First-principles data

Q: What does RPBE give for Ta2MoN3 in R32?
A: The heat of formation is -0.71 eV/atom.

Q: What does LDA give for a neutral selenium vacancy in ZrSeTe in P-6m2 (supercell size: 24 atoms, reference: pure elements) (remark: doubtful: it includes the strain energy of another functional's geometry)?
A: The ΔEf is 1.95 eV.

Q: What does rev-vdW-DF2 give for beta-zirconium nitride chloride?
A: The directional harmonic mean hole mass ⟨1/mh*⟩⁻¹ is 0.941 mₑ.

Q: What does PBE give for a TiNbRu4Al2(10-10) slab in R-3m (3.7-Å-thick slab)?
A: The workfunction is 4.23 eV.